Relaxed structures from a DFT study of interstitial O near the interface of SiO2 on GaN(1-100)

They can include metastable forms and reference structures, such as a clean host or a free molecule. Learned potentials proposed many of the starting structures, and made any amorphous part.

A periodic cell (Ga80H4N80O71Si35, charge +2, net moment 2 μB), relaxed in r2SCAN:
270
Lattice="12.7344 0 0 0 10.3688 0 -0.7418 0.9081 25.2844" pbc="T T T"
N 10.901 4.715 0.401
Ga 10.915 2.745 0.57
N 1.408 4.763 0.636
N 4.593 4.852 0.607
Ga 10.944 7.954 0.615
Ga 1.405 8.061 0.582
N 10.863 9.905 0.634
N 1.475 10.046 0.585
Ga 1.417 2.809 0.651
N 7.721 4.623 0.679
Ga 7.748 8.032 0.664
Ga 4.608 2.897 0.775
Ga 4.567 8.078 0.777
N 4.635 10.028 0.812
Ga 7.742 2.713 0.923
N 7.71 9.997 0.89
Ga 12.489 5.443 1.416
Ga 12.531 0.257 1.457
Ga 9.342 5.377 1.503
Ga 2.991 5.497 1.538
N 12.525 2.205 1.557
Ga 6.184 5.44 1.624
N 9.355 7.324 1.606
N 12.557 7.392 1.571
Ga 9.357 0.227 1.697
Ga 2.999 0.298 1.66
N 2.993 2.247 1.663
N 9.418 2.169 1.715
N 2.932 7.436 1.655
N 6.173 7.384 1.672
Ga 6.16 0.281 1.815
N 6.124 2.219 1.821
N 12.518 4.808 3.32
Ga 12.522 2.843 3.383
N 3.008 4.824 3.385
N 9.35 4.789 3.396
Ga 9.347 7.991 3.423
Ga 12.54 8.038 3.383
N 12.536 9.996 3.362
Ga 9.375 2.836 3.499
Ga 2.987 2.869 3.471
N 6.171 4.818 3.48
Ga 6.171 8.017 3.498
Ga 2.967 8.05 3.462
N 9.362 9.946 3.515
N 2.976 10.003 3.486
Ga 6.162 2.868 3.587
N 6.16 9.964 3.6
Ga 1.398 5.447 4.23
Ga 1.363 0.283 4.33
Ga 10.971 0.258 4.345
Ga 10.94 5.433 4.275
Ga 7.778 0.245 4.437
Ga 4.553 0.268 4.438
N 1.366 2.232 4.368
N 4.547 2.221 4.45
N 7.786 2.203 4.445
N 10.975 2.212 4.409
Ga 7.779 5.438 4.371
Ga 4.568 5.461 4.369
N 1.362 7.399 4.391
N 4.548 7.407 4.417
N 7.777 7.384 4.415
N 10.971 7.383 4.369
N 1.434 4.822 6.099
Ga 10.863 8.076 6.147
Ga 1.378 2.845 6.198
Ga 10.947 2.839 6.23
N 4.58 4.817 6.22
N 7.783 4.802 6.226
N 10.953 4.824 6.183
Ga 4.571 8.039 6.248
Ga 7.754 8.027 6.243
Ga 1.478 8.094 6.164
N 1.381 10.005 6.2
N 10.95 9.987 6.211
Ga 7.771 2.846 6.26
Ga 4.568 2.863 6.256
N 4.55 9.987 6.267
N 7.767 9.976 6.272
Ga -0.152 5.525 6.82
N 2.954 2.231 7.143
Ga 6.181 5.439 7.14
Ga 2.993 5.452 7.119
O -0.191 7.468 7.114
Ga -0.201 10.584 7.138
Ga 2.968 0.28 7.156
Ga 9.355 0.258 7.16
N -0.208 2.189 7.157
N 6.168 2.211 7.163
N 9.369 2.215 7.19
Ga 9.358 5.431 7.161
N 2.945 7.405 7.203
N 6.157 7.391 7.171
N 9.388 7.381 7.159
Ga 6.156 10.623 7.158
N 0.194 5.267 8.707
Ga 12.445 2.536 9.032
Ga 2.961 2.841 8.972
Ga 6.157 2.84 8.994
Ga 9.314 2.815 9.04
N 3.026 4.805 8.957
N 6.17 4.793 8.979
N 9.284 4.777 9.007
Ga 6.152 8.035 9.01
Ga 9.351 8.02 8.988
Ga 3.006 8.083 9.049
N -0.212 9.941 8.992
N 2.966 10.007 8.984
N 6.141 9.979 8.983
N 9.333 9.958 8.985
Ga -0.161 8.011 9.164
N 12.119 4.467 9.267
N 1.37 2.16 9.874
N 4.556 2.2 9.875
Ga 4.611 5.453 9.891
N 7.764 7.358 9.873
Ga 4.56 10.614 9.925
Ga 7.723 10.624 9.894
N 10.858 2.109 10.001
N 7.72 2.208 9.967
Ga 7.709 5.408 9.963
Ga 1.65 5.593 10.015
N 10.95 7.344 9.968
N 4.562 7.403 9.985
Ga 10.897 10.537 9.953
Ga 1.401 10.553 9.97
N 1.46 7.488 10.119
Ga 10.655 5.441 10.15
Ga 1.361 2.874 11.655
Ga 4.541 2.855 11.682
N 1.35 4.847 11.715
N 4.543 4.817 11.691
Ga 7.763 8.033 11.669
N 4.52 9.967 11.735
N 7.712 9.975 11.687
Ga 7.69 2.829 11.839
Ga 10.908 2.82 11.836
N 7.76 4.774 11.817
Ga 10.951 7.996 11.839
N 10.936 9.928 11.765
N 1.376 9.952 11.794
N 10.842 4.776 11.911
Ga 4.571 8.036 11.869
Ga 1.429 8.051 12.121
N 2.937 2.24 12.531
N -0.176 2.153 12.625
N 6.239 7.335 12.624
Ga 9.302 10.575 12.632
N 6.069 2.142 12.729
N 9.304 2.135 12.682
Ga 2.987 5.423 12.711
Ga 6.124 5.384 12.688
N 9.305 7.409 12.677
Ga -0.216 10.554 12.734
Ga 2.964 10.634 12.749
Ga 6.123 10.55 12.689
Ga -0.229 5.373 12.784
Ga 9.275 5.432 12.91
N -0.243 7.319 12.935
N 3.091 7.378 13.134
H 9.322 2.406 13.669
Si 2.88 2.856 14.19
O 2.853 4.444 14.186
O 5.967 4.407 14.202
O 6.084 9.537 14.201
O 9.15 9.769 14.223
H 2.895 10.274 14.218
Si 0.023 2.755 14.275
Si 5.748 2.832 14.349
O -0.176 4.34 14.268
Si 6.36 7.965 14.282
Si 9.205 8.175 14.296
O -0.22 9.604 14.291
O 9.421 5.009 14.649
Si 12.147 8.069 14.563
O 1.495 2.275 14.79
O 4.263 2.345 14.832
Si 3.628 7.486 14.944
O 7.815 7.587 14.91
O 11.619 1.917 15.049
O 5.201 7.065 14.954
O 10.598 7.741 14.96
O 6.688 2.135 15.417
O 3.696 8.927 15.71
O 0.166 7.364 15.786
O 2.845 6.444 15.881
Si 9.331 4.681 16.228
Si 11.347 2.259 16.612
O 10.364 3.509 16.625
O 7.873 4.106 16.573
Si 7.254 2.655 16.843
O 8.235 1.43 17.138
O 0.028 2.681 17.247
O 9.608 5.866 17.276
Si 3.9 9.177 17.327
O 10.762 0.99 17.41
Si 0.099 7.587 17.414
Si 2.788 6.413 17.524
O 0.403 9.169 17.572
O 2.794 10.306 17.679
O 1.244 6.587 17.973
O 3.633 7.714 17.989
O 5.296 9.637 18.025
O 6.244 2.875 18.058
Si 9.346 1.04 18.205
O 3.429 5.092 18.189
O 11.471 7.3 18.206
Si 1.429 9.995 18.499
Si 10.119 6.533 18.653
Si 0.418 2.504 18.809
O 9.021 9.991 18.821
O 0.801 0.969 19.09
O 1.621 3.481 19.103
O 8.93 7.486 19.177
O 9.389 2.215 19.32
O 4.12 2.766 19.391
Si 3.094 4.001 19.355
Si 5.708 2.529 19.534
Si 5.629 9.833 19.633
O 11.917 2.939 19.732
O 1.811 8.999 19.686
O 6.038 1.002 19.899
O 10.452 5.58 19.941
Si 8.543 8.878 19.872
O 6.93 8.958 20.08
Si 10.577 2.377 20.415
O 4.3 9.532 20.531
O 6.369 3.429 20.718
O 3.136 4.632 20.833
Si 2.902 8.748 20.829
O 10.891 0.893 20.943
O 3.272 7.196 20.872
O 8.165 5.324 21.153
O 5.475 5.839 21.207
O 9.415 9.082 21.241
Si 9.763 5.057 21.319
O 10.072 3.472 21.485
Si 6.681 4.794 21.517
Si 3.874 5.874 21.508
O 12.059 8.969 21.772
Si 10.716 9.898 21.787
O 2.069 9.118 22.156
O 10.356 5.746 22.701
Si 0.585 9.273 22.778
O 6.685 4.688 23.149
O 3.489 5.805 23.095
O 0.327 10.864 23.1
O 10.551 10.424 23.308
O 2.645 0.898 23.83
O 8.229 11.053 23.81
O 8.278 6.618 23.935
O 5.445 11.082 23.875
Si 9.884 6.471 24.073
O 5.644 6.851 24.122
Si 1.108 1.295 24.229
Si 6.902 5.866 24.221
O 0.544 8.418 24.152
Si 9.763 1.048 24.261
O 0.796 2.858 24.344
Si 4.052 6.643 24.337
O 10.112 2.612 24.352
O 10.456 7.927 24.353
H 7.067 8.742 24.445
Si 6.878 1.185 24.522
Si 4.046 1.316 24.476
O 4.095 2.911 24.525
O 3.477 8.117 24.507
O 6.977 2.757 24.649
H 0.697 6.008 24.952

A periodic cell (Ga80H4N80O71Si35, charge +2, net moment 2 μB), relaxed in r2SCAN:
270
Lattice="12.7344 0 0 0 10.3688 0 -0.7418 0.9081 25.2844" pbc="T T T"
N 10.908 4.723 0.383
Ga 10.919 2.754 0.565
N 1.444 4.766 0.599
N 4.595 4.856 0.62
Ga 10.947 7.965 0.609
Ga 1.419 8.07 0.572
N 10.864 9.915 0.634
N 1.482 10.054 0.583
Ga 1.428 2.813 0.651
N 7.719 4.629 0.68
Ga 7.742 8.042 0.66
Ga 4.611 2.902 0.786
Ga 4.566 8.081 0.786
N 4.636 10.032 0.817
Ga 7.742 2.72 0.929
N 7.711 10.007 0.891
Ga 12.53 5.453 1.342
Ga 12.538 0.27 1.447
Ga 9.337 5.383 1.478
N 12.528 2.216 1.554
Ga 6.185 5.446 1.633
Ga 2.993 5.5 1.56
N 9.355 7.33 1.598
N 12.567 7.401 1.556
Ga 9.357 0.246 1.693
Ga 3.001 0.302 1.669
N 9.422 2.189 1.721
N 2.995 2.252 1.673
N 2.932 7.441 1.668
N 6.176 7.39 1.678
Ga 6.16 0.285 1.821
N 6.127 2.223 1.83
N 12.577 4.809 3.244
Ga 12.527 2.84 3.385
N 2.998 4.831 3.414
N 9.374 4.804 3.402
Ga 9.32 8.024 3.407
Ga 12.578 8.073 3.361
N 12.553 10.015 3.352
Ga 9.384 2.841 3.513
Ga 2.988 2.875 3.482
N 6.177 4.82 3.487
Ga 2.966 8.048 3.479
Ga 6.165 8.018 3.507
N 2.975 10.003 3.494
N 9.346 9.964 3.509
Ga 6.159 2.871 3.597
N 6.157 9.966 3.605
Ga 11.014 5.574 4.011
Ga 10.973 0.207 4.34
Ga 1.37 0.29 4.348
Ga 1.389 5.449 4.296
N 10.971 7.468 4.313
Ga 7.769 0.25 4.447
Ga 4.55 0.265 4.45
N 1.366 2.243 4.375
N 10.975 2.177 4.406
Ga 7.782 5.438 4.386
Ga 4.569 5.457 4.385
N 1.354 7.4 4.41
N 4.549 7.404 4.429
N 7.778 7.379 4.416
N 4.546 2.219 4.457
N 7.79 2.211 4.455
N 11.39 5.221 5.929
Ga 1.372 2.839 6.212
N 1.455 4.815 6.174
N 4.565 4.796 6.226
N 7.687 4.781 6.239
Ga 7.732 8.012 6.246
Ga 10.889 8.005 6.164
Ga 1.479 8.085 6.192
N 10.951 9.946 6.228
N 1.376 9.997 6.207
Ga 10.876 2.526 6.275
Ga 4.55 2.842 6.273
Ga 7.739 2.816 6.283
Ga 4.563 8.037 6.265
N 7.739 9.946 6.27
N 4.541 9.981 6.274
N 10.522 4.455 6.447
Ga 2.961 0.264 7.181
N 9.284 2.102 7.238
N -0.209 2.178 7.164
N 2.943 2.211 7.157
N 6.144 2.193 7.184
Ga 3.02 5.441 7.156
Ga 6.113 5.429 7.178
Ga 0.063 5.503 7.242
O -0.14 7.449 7.228
N 2.952 7.397 7.214
N 6.146 7.378 7.185
N 9.375 7.355 7.173
Ga 9.316 10.535 7.196
Ga -0.19 10.577 7.175
Ga 6.14 10.608 7.18
Ga 9.085 5.455 7.334
Ga -0.234 2.836 8.993
Ga 2.957 2.842 8.989
Ga 6.149 2.835 9.02
N -0.221 4.826 8.982
N 2.95 4.804 8.982
N 6.152 4.792 9.016
Ga 6.136 8.018 9.034
Ga 9.361 8.016 9.034
N -0.208 9.971 9.006
N 2.948 9.982 9.002
N 6.136 9.964 8.998
N 9.343 9.952 9.025
Ga 9.31 2.807 9.065
N 9.299 4.768 9.089
Ga 2.964 8.042 9.083
Ga -0.167 8.07 9.203
N 1.355 2.194 9.871
N 4.55 2.186 9.887
N 10.927 2.209 9.95
Ga 4.548 5.441 9.92
N 7.757 7.348 9.883
Ga 4.545 10.596 9.94
Ga 7.716 10.618 9.914
Ga 10.931 10.617 9.941
N 7.717 2.202 9.99
Ga 7.713 5.398 10.032
Ga 10.911 5.412 9.981
Ga 1.39 5.457 9.961
N 4.543 7.391 9.999
N 10.957 7.362 9.959
Ga 1.386 10.601 9.969
N 1.407 7.401 10.094
Ga 4.538 2.841 11.699
Ga 1.363 2.865 11.67
N 1.349 4.828 11.743
N 4.546 4.799 11.711
Ga 7.761 8.031 11.681
N 10.94 9.949 11.74
N 4.52 9.954 11.749
N 7.71 9.973 11.702
Ga 10.93 2.847 11.81
N 10.901 4.794 11.812
Ga 10.948 8.001 11.819
N 1.373 9.931 11.775
Ga 7.691 2.823 11.867
N 7.759 4.764 11.859
Ga 4.565 8.022 11.881
Ga 1.418 8.02 12.088
N 2.934 2.218 12.54
N -0.18 2.143 12.627
N 6.238 7.327 12.633
Ga 9.314 10.578 12.627
N 9.329 2.142 12.667
Ga 2.972 5.407 12.7
Ga 6.12 5.373 12.72
N 9.313 7.412 12.668
Ga -0.213 10.547 12.724
Ga 6.12 10.541 12.704
N 6.068 2.131 12.75
Ga -0.226 5.366 12.786
Ga 9.332 5.431 12.847
Ga 2.952 10.612 12.752
N -0.25 7.318 12.927
N 3.086 7.364 13.13
H 9.368 2.414 13.653
Si 2.869 2.846 14.195
O 2.854 4.433 14.186
O 5.947 4.391 14.229
O 6.085 9.528 14.217
O 9.156 9.763 14.214
H 2.862 10.251 14.219
Si 0.012 2.749 14.273
O -0.201 4.332 14.273
Si 6.362 7.957 14.289
Si 9.211 8.169 14.29
O -0.23 9.607 14.286
Si 5.73 2.816 14.371
O 9.489 5.007 14.599
Si 12.147 8.069 14.551
O 1.482 2.27 14.793
O 4.244 2.324 14.845
Si 3.623 7.475 14.935
O 7.822 7.579 14.908
O 5.199 7.057 14.958
O 10.601 7.738 14.96
O 11.613 1.915 15.06
O 6.652 2.112 15.451
O 3.69 8.917 15.703
O 0.173 7.368 15.774
O 2.842 6.436 15.878
Si 9.364 4.692 16.18
O 7.902 4.101 16.487
Si 11.365 2.276 16.621
O 10.397 3.539 16.637
Si 7.28 2.668 16.832
O 8.268 1.448 17.121
O 9.59 5.882 17.241
O 0.052 2.69 17.251
Si 3.898 9.172 17.316
O 10.786 1.014 17.436
Si 0.098 7.587 17.4
Si 2.783 6.412 17.518
O 0.401 9.168 17.57
O 2.795 10.303 17.674
O 1.24 6.587 17.967
O 3.63 7.713 17.987
O 5.296 9.633 18.014
O 6.323 2.927 18.086
Si 9.358 1.054 18.206
O 3.425 5.095 18.189
O 11.467 7.296 18.186
Si 1.43 9.992 18.494
Si 10.11 6.535 18.622
Si 0.429 2.501 18.814
O 9.025 10.003 18.815
O 0.804 0.963 19.092
O 1.635 3.469 19.131
O 8.932 7.494 19.161
O 9.385 2.222 19.33
O 4.147 2.774 19.357
Si 3.108 3.999 19.352
Si 5.733 2.54 19.53
Si 5.633 9.835 19.618
O 11.923 2.94 19.73
O 1.814 8.995 19.682
O 6.045 1.005 19.877
O 10.438 5.576 19.911
Si 8.548 8.885 19.86
O 6.935 8.963 20.07
Si 10.582 2.386 20.414
O 4.308 9.53 20.523
O 6.359 3.424 20.744
O 3.165 4.622 20.835
Si 2.908 8.75 20.822
O 3.268 7.195 20.878
O 10.894 0.904 20.951
O 8.162 5.327 21.146
O 5.482 5.851 21.22
O 9.42 9.087 21.232
Si 9.761 5.066 21.298
O 10.081 3.485 21.483
Si 6.682 4.798 21.522
Si 3.88 5.875 21.512
O 12.062 8.976 21.769
Si 10.718 9.903 21.783
O 2.077 9.129 22.15
O 10.349 5.768 22.679
Si 0.592 9.281 22.77
O 3.49 5.807 23.101
O 0.33 10.871 23.099
O 6.693 4.694 23.155
O 10.55 10.424 23.308
O 2.65 0.905 23.828
O 8.229 11.061 23.811
O 8.275 6.634 23.941
O 5.447 11.093 23.877
Si 9.883 6.483 24.055
O 5.64 6.856 24.13
O 0.552 8.425 24.145
Si 1.114 1.301 24.226
Si 6.9 5.875 24.222
Si 9.765 1.054 24.258
O 0.8 2.863 24.343
Si 4.048 6.644 24.345
O 10.461 7.934 24.349
O 10.115 2.618 24.351
H 7.053 8.756 24.44
Si 6.879 1.195 24.524
Si 4.048 1.323 24.48
O 4.097 2.918 24.536
O 3.471 8.118 24.519
O 6.984 2.766 24.656
H 0.772 5.995 24.912

A periodic cell (Ga80H4N80O71Si35, charge +2, net moment 2 μB), relaxed in r2SCAN:
270
Lattice="12.7344 0 0 0 10.3688 0 -0.7418 0.9081 25.2844" pbc="T T T"
N 10.884 4.697 0.415
Ga 10.901 2.727 0.57
N 4.56 4.84 0.625
Ga 10.927 7.939 0.63
Ga 7.675 8.013 0.583
Ga 1.409 8.052 0.561
N 10.861 9.883 0.639
N 1.472 10.038 0.585
Ga 1.413 2.811 0.659
N 7.69 4.593 0.677
N 1.389 4.764 0.661
Ga 4.592 2.886 0.79
Ga 4.541 8.066 0.775
N 4.621 10.017 0.814
Ga 7.72 2.689 0.919
N 7.695 9.974 0.884
Ga 12.53 0.266 1.438
Ga 9.308 5.332 1.496
Ga 12.47 5.422 1.452
N 9.278 7.293 1.519
N 12.516 2.202 1.553
Ga 6.158 5.419 1.632
Ga 2.967 5.487 1.582
N 12.55 7.386 1.597
Ga 9.348 0.199 1.686
Ga 2.991 0.293 1.675
N 9.401 2.126 1.698
N 2.978 2.242 1.68
N 2.915 7.432 1.673
N 6.147 7.369 1.667
Ga 6.148 0.263 1.819
N 6.11 2.199 1.829
N 12.514 4.767 3.343
Ga 9.086 8.006 3.277
Ga 0.071 8.142 3.321
Ga 12.533 2.787 3.392
N 9.27 4.681 3.366
N 2.967 4.822 3.433
N 12.576 10.047 3.354
Ga 9.329 2.743 3.49
Ga 2.982 2.87 3.491
N 6.137 4.798 3.485
Ga 3.015 8.043 3.488
Ga 6.114 8.002 3.502
N 9.357 9.905 3.518
N 2.983 9.997 3.5
Ga 6.144 2.85 3.596
N 6.151 9.947 3.604
N 10.544 7.024 4.144
Ga 10.885 5.103 4.29
Ga 1.358 5.433 4.331
Ga 10.979 0.201 4.381
Ga 1.396 0.299 4.382
N 1.373 2.236 4.396
N 10.958 2.177 4.411
Ga 4.546 5.441 4.403
Ga 7.745 5.405 4.379
N 1.442 7.391 4.431
N 4.55 7.387 4.447
N 7.7 7.359 4.42
Ga 7.76 0.223 4.463
Ga 4.555 0.267 4.462
N 4.538 2.216 4.466
N 7.759 2.168 4.462
N 11.444 7.713 4.711
Ga 1.388 2.868 6.229
N 1.372 4.841 6.199
N 4.567 4.813 6.247
N 7.774 4.807 6.231
N 10.946 4.792 6.2
Ga 1.476 8.068 6.232
N 1.373 9.992 6.229
Ga 7.763 2.849 6.277
Ga 10.942 2.801 6.258
Ga 4.565 2.857 6.283
Ga 4.577 8.034 6.283
Ga 7.768 8.026 6.258
N 4.556 9.982 6.281
N 7.775 9.97 6.288
N 10.97 10.064 6.293
Ga 10.976 8.189 6.525
Ga -0.159 0.307 7.208
Ga 2.975 0.268 7.191
Ga 9.337 0.292 7.206
N -0.191 2.243 7.179
N 2.958 2.219 7.159
N 6.17 2.212 7.177
N 9.352 2.231 7.204
Ga -0.207 5.353 7.159
Ga 6.174 5.441 7.168
Ga 9.361 5.426 7.166
Ga 2.975 5.45 7.163
N 2.965 7.405 7.23
N 6.174 7.393 7.185
N 9.401 7.392 7.187
Ga 6.158 10.624 7.183
O -0.138 7.411 7.298
Ga -0.213 2.865 9.024
Ga 2.974 2.856 8.993
Ga 6.174 2.857 9.014
N -0.213 4.839 9
N 2.964 4.814 8.984
N 6.181 4.81 9.001
N 9.366 4.814 9.006
Ga 6.155 8.036 9.034
N -0.188 9.984 9.016
N 2.966 9.994 9.01
N 6.157 9.984 8.999
N 9.362 9.994 9.015
Ga 9.346 2.864 9.056
Ga 9.359 8.044 9.052
Ga 2.984 8.054 9.098
Ga -0.133 8.074 9.244
N 1.379 2.203 9.881
N 4.574 2.203 9.88
Ga 1.394 5.469 9.942
Ga 4.573 5.456 9.901
N 7.77 7.373 9.889
Ga 4.567 10.614 9.941
Ga 7.739 10.647 9.914
N 7.75 2.231 9.97
N 10.943 2.226 9.959
Ga 7.772 5.419 9.964
Ga 10.931 5.432 9.986
N 4.567 7.407 9.999
N 10.967 7.391 9.972
Ga 1.407 10.613 9.985
Ga 10.949 10.638 9.951
N 1.438 7.413 10.121
Ga 1.387 2.885 11.675
Ga 4.561 2.86 11.69
N 1.366 4.845 11.738
N 4.569 4.817 11.695
Ga 7.777 8.05 11.686
N 4.54 9.972 11.749
N 7.731 9.994 11.7
Ga 7.718 2.85 11.846
Ga 10.95 2.866 11.818
N 7.793 4.79 11.811
N 10.915 4.814 11.82
Ga 10.963 8.021 11.832
N 1.394 9.946 11.79
N 10.958 9.969 11.751
Ga 4.585 8.04 11.882
Ga 1.44 8.033 12.103
N 2.961 2.238 12.541
N -0.154 2.16 12.631
N 6.256 7.345 12.635
Ga 9.331 10.601 12.633
N 6.095 2.153 12.732
N 9.344 2.164 12.668
Ga 2.994 5.424 12.683
Ga 6.154 5.392 12.681
N 9.326 7.432 12.676
Ga -0.194 10.564 12.736
Ga 6.141 10.561 12.703
Ga -0.206 5.381 12.787
Ga 9.344 5.449 12.843
Ga 2.976 10.632 12.757
N -0.233 7.332 12.936
N 3.107 7.379 13.133
H 9.371 2.442 13.652
Si 2.903 2.873 14.194
O 5.997 4.419 14.2
O 2.885 4.459 14.176
O 6.098 9.545 14.214
O 9.17 9.784 14.22
H 2.9 10.28 14.228
Si 0.04 2.766 14.277
Si 5.768 2.847 14.348
O -0.189 4.347 14.278
Si 6.376 7.973 14.292
Si 9.223 8.189 14.296
O -0.21 9.617 14.296
O 9.458 5.016 14.599
Si 12.161 8.08 14.559
O 1.515 2.301 14.799
O 4.284 2.362 14.84
Si 3.639 7.483 14.935
O 7.835 7.602 14.917
O 5.215 7.074 14.966
O 10.613 7.756 14.967
O 11.648 1.913 15.055
O 6.703 2.141 15.417
O 3.694 8.924 15.707
O 0.178 7.372 15.783
O 2.854 6.445 15.88
Si 9.358 4.695 16.18
O 7.899 4.121 16.536
Si 11.363 2.272 16.608
O 10.379 3.519 16.603
Si 7.278 2.676 16.83
O 8.25 1.447 17.138
O 9.629 5.874 17.244
O 0.034 2.703 17.262
Si 3.902 9.177 17.319
O 10.778 1.008 17.418
Si 0.106 7.592 17.408
Si 2.792 6.418 17.518
O 0.407 9.174 17.575
O 2.801 10.309 17.679
O 1.25 6.592 17.972
O 3.636 7.719 17.993
O 5.299 9.639 18.017
O 6.278 2.908 18.056
Si 9.359 1.053 18.202
O 3.433 5.098 18.188
O 11.48 7.304 18.207
Si 1.435 10 18.496
Si 10.123 6.536 18.628
Si 0.424 2.509 18.819
O 9.036 10.002 18.819
O 0.805 0.972 19.092
O 1.628 3.483 19.122
O 8.931 7.49 19.149
O 9.397 2.223 19.324
Si 3.103 4.002 19.348
O 4.132 2.768 19.366
Si 5.72 2.538 19.516
Si 5.635 9.839 19.621
O 1.817 9.007 19.688
O 11.929 2.938 19.755
O 6.044 1.009 19.882
O 10.442 5.586 19.929
Si 8.55 8.879 19.852
O 6.939 8.966 20.068
Si 10.579 2.385 20.422
O 4.312 9.53 20.53
O 6.362 3.437 20.714
O 3.156 4.625 20.831
Si 2.91 8.754 20.827
O 3.264 7.198 20.888
O 10.881 0.905 20.969
O 8.158 5.339 21.146
O 5.474 5.853 21.226
O 9.42 9.071 21.228
Si 9.755 5.067 21.307
O 10.067 3.485 21.487
Si 6.678 4.8 21.511
Si 3.871 5.874 21.513
O 12.062 8.971 21.761
Si 10.713 9.891 21.78
O 2.075 9.132 22.155
O 10.332 5.752 22.704
Si 0.587 9.277 22.766
O 6.695 4.68 23.144
O 3.473 5.788 23.1
O 0.316 10.864 23.105
O 10.541 10.387 23.314
O 2.637 0.898 23.828
O 8.223 11.036 23.816
O 5.431 11.078 23.872
O 8.26 6.625 23.969
Si 9.869 6.462 24.082
O 5.618 6.825 24.139
O 0.539 8.412 24.139
Si 1.102 1.295 24.229
Si 6.886 5.85 24.224
Si 9.76 1.024 24.259
Si 4.023 6.622 24.348
O 10.119 2.585 24.356
O 0.79 2.857 24.353
O 10.469 7.903 24.382
H 6.948 8.774 24.359
Si 6.867 1.173 24.517
Si 4.037 1.312 24.479
O 4.087 2.906 24.538
O 3.451 8.099 24.512
O 6.968 2.744 24.641
H 0.68 6.017 24.98
